DFT results

At the MACE-MPA-0 (machine-learned potential) level, orthorhombic RhCuAg7 (Imm2) shows a bulk modulus of 97 GPa.

At the PET-OMat-S (machine-learned potential) level, tetragonal Ta4MoW3N4 (I4mm) shows a bulk modulus of 313 GPa.